{"formula": "Si", "sg": "Fd-3m", "case": "recoiling Si atom, bonded to 4 Si, 144-atom cell at 0 K, kicked along [0.72 1 0.27], 24° from pointing at a bonded neighbour, on a line that passes 1.0 Å from the Si atom 2.1 Å ahead, one trajectory after a recoil of 20.6 eV", "xc": "PBEsol on r2SCAN geometries", "remark": "not checked against measurements", "maximum potential energy along the trajectory relative to the perfect crystal [eV]": 14.90}
{"formula": "InGaZnO4 (amorphous, quench rate = 270 K/ps)", "case": "O atom (bonded to 3 In; 3.24 Å from the defect) at an O vacancy (charge 0; the missing O was bonded to 1 In, 1 Ga and 2 Zn; nearest metals Ga at 1.7 Å, In at 1.8 Å, Zn at 2.5 Å, Zn at 2.6 Å and Ga at 3.4 Å)", "xc": "r2SCAN", "remark": "such values missed their lab check; a learned potential made the glass", "¹⁷O NMR quadrupolar coupling parameter C_Q [MHz]": 3.23, "quadrupole asymmetry parameter η": 0.69}
{"formula": "interstitial F segregated to the (112)[1-10] STGB of the θ phase CuAl2", "case": "solute coverage of one atom per 0.83 nm²", "xc": "RPBE", "remark": "not checked against measurements; the fracture surfaces are metastable", "ΔW_sep per solute atom (Rice-Wang), solute at the most stable site of either fracture surface, negative for embrittlement [eV]": -1.55}
{"formula": "(2×1) Ge(001) with H termination everywhere else", "case": "band of the Ge-H stretch of GeH bonded to two Ge (one mode per cell) at the reacting site after the step GeH3* → GeH* + H2(g) (at the two atoms of one dimer (Ge-GeH3 and Ge-H)), 2.6 nm² surface cell", "xc": "PBEsol", "remark": "the product may have lower forms", "harmonic vibrational frequency [cm⁻¹]": 1712}
{"formula": "bare Cu(111) slab", "case": "Br atom (bonded to 3 Cu of the surface) of reacted SiBr4 (split into Br3Si (on Cu) and Br (on Cu)), adsorbed at an areal density of 1.14/nm²", "xc": "r2SCAN+rVV10", "remark": "other products may be lower", "shortest Br–Cu_surf bond distance [angstrom]": 2.49, "longest Br–Cu(surf) bond length [angstrom]": 2.52, "Δz above the uppermost heavy atom of the adsorbate-free surface [angstrom]": 2.0}
{"formula": "interstitial C near the interface of SiO2 with the ±c faces of 4H-SiC", "case": "3.3 Å into the amorphous SiO2 from interface 1, the Si face, (0001), of 4H-SiC against SiO2, bonded to 1 O + 1 Si at charge +2, bonded to 1 O + 2 Si at charge -2", "xc": "TASK", "remark": "one site in one model; includes a wider rearrangement of the stack; the same calculation in HSE06 missed its lab check", "effective electron correlation energy, U_eff, of the defect in charge state +1 [eV]": 0.69, "effective electron correlation energy, U_eff, of the defect in charge state 0 [eV]": 1.99, "effective electron correlation energy, U_eff, of the defect in charge state -1 [eV]": 1.45}
{"formula": "gaseous GeF3(OH2)", "case": "name: aquatrifluorogermanium", "xc": "ωB97M-V//ωB97X-D3(BJ)", "remark": "not checked against measurements", "adiabatic ionisation energy [eV]": 7.76}
{"formula": "aqueous conversion of [ReO3Cl(H2O)2] (distorted octahedral, singlet) to [ReO3Cl] (tetrahedral, singlet)", "case": "liquid water as the balancing species", "xc": "PBE0-D3(BJ)/SMD//B3LYP-D4 with no outer waters", "remark": "not checked against measurements", "standard Gibbs energy difference (products − reactants) at 25 °C [kJ mol⁻¹]": -6.1}
{"formula": "the reaction Mo((CH3)3CN)2(N(CH3)2)2(g) → Mo(s) + (CH3)3CNH2(g) + CH3C(CH2)CH3(g) + 2 CH3NCH2(g) + 1/2 H2(g) + 1/2 N2(g)", "xc": "rev-vdW-DF2", "remark": "this method missed its lab check, putting depositions too far uphill", "electronic reaction energy ΔE_r [eV]": 2.43, "reaction Gibbs energy at 200 °C with all gaseous species at partial pressures of 1 bar [eV]": -0.84, "reaction Gibbs energy at 300 °C with all gaseous species at partial pressures of 1 bar [eV]": -1.45, "reaction Gibbs energy at 400 °C with all gaseous species at partial pressures of 1 bar [eV]": -2.06}
{"formula": "gas-phase reaction SeH(NEtMe) → SeH(NHMe) + C2H4", "xc": "PBE0-D3(BJ)", "absolute value of the TS imaginary frequency [cm⁻¹]": 1246, "breaking C-H bond length in the transition state [angstrom]": 1.673, "breaking N-C bond length in the transition state [angstrom]": 1.544, "forming N-H bond length in the transition state [angstrom]": 1.162}
{"formula": "amorphous SiOCN with 11 at.% H (Si40O40N18C10H14 model)", "case": "reaction Si-O + HF → Si-F + H-O of one molecule with one Si-O bond, attack at the Si of one SiO3N1 unit, 1.62 Å bond taken as typical, leaving O shared by 2 Si with a bridging angle of 120°", "xc": "r2SCAN+rVV10", "remark": "barely checked against measurements; the glass is a bond-switching model; probably about 0.2 eV too low, to judge by coupled cluster on molecules; the attacked bond doesn't fully break; a higher saddle may lie on the way", "transition state energy E_TS (referenced to the free gas and pristine glass) [eV]": 1.06, "activation energy E_a from the lowest-energy pre-reaction state at the bond [eV]": 1.55}
{"formula": "5-atom rhodium nucleus on the surface of monolayer MoS2", "case": "most stable horizontal arrangement", "xc": "r2SCAN+rVV10", "minimum Rh-Rh interatomic distance in the cluster [angstrom]": 2.93, "shortest adsorbate–S(surface) distance [angstrom]": 2.14, "sum of the Bader charges of the cluster atoms [e]": 0.68, "Hirshfeld-partitioned net spin moment on the supported cluster [μ_B]": 0.7, "E_adh (vs. isolated cluster at its as-adsorbed geometry, positive if bound) [eV]": 10.21}